DFT results

compound & space group & case & method & remark & E_form [eV] \\
\hline
Ta3NbSi4C8 & I-4m2 & Si_Ta× defect (site 2 of 2), 32-atom cell, μi = μi(pure element) & PBE & doubtful: it includes the strain energy of another functional's geometry & -1.0 \\
LuScSi2O7 & C2 & Vac_Si× defect, 33-atom cell, μi = μi(pure element) & r2SCAN & doubtful: it includes the strain energy of another functional's geometry & 15.9 \\
Pt3NiAl4 & R3 & Vac_Al× defect (next to 6 Al, 2 Ni and 5 Pt), -0.5% biaxial strain in the (0001) plane (cubic {111}), 32-atom supercell, referenced to the pure elements & r2SCAN & doubtful: it includes the strain energy of another functional's geometry & 3.1 \\
Al5GaNP2As3 & Cm & neutral Ga interstitial, 36-atom cell, from the pure elements & LDA & - & 1.1 \\